Calculated properties

1. orthorhombic PtSi (space group Pnma), -2.4% biaxial strain in the (001) plane: r2SCAN (remark: doubtful: the k-mesh, or the interpolation on it, may be too coarse) density of states N(E) averaged over approximately EF ± 0.2 eV 0.216 states/eV per atom
2. Pd6GeSi2 (space group P-6): PBE (remark: doubtful: the k-mesh, or the interpolation on it, may be too coarse) density of states N(E) averaged over approximately EF ± 0.2 eV 0.224 states/eV per atom
3. Pt2GeSi (space group Pmc2_1), ε_biax = +3% in the (001) plane: r2SCAN density of states N(E) averaged over approximately EF ± 0.2 eV 0.271 states/eV per atom, E(ε) − E(0) 19.98 meV/atom, mean in-plane stress (negative in compression) 6.740 GPa
4. Mn3Ir (space group P6_3/mmc), ε_biax = -0.8% in the (11-20) plane: PBEsol density of states N(E) averaged over approximately EF ± 0.2 eV 1.048 states/eV per atom, E(ε) − E(0) 2.837 meV/atom, mean in-plane stress (negative in compression) -5.135 GPa